Computed values

[HSE06 hybrid DFT] Ba3SrMg2Si4O14 in Cm: calculated least direct gap = 6.41 eV, calculated band gap with spin-orbit coupling = 6.27 eV
[r2SCAN meta-GGA] ThRu3B2 in P6/mmm: electrons per atom (filled shells, B 2p) = 2.3, band centre from the Fermi level (filled shells, B 2p) = -3.74 eV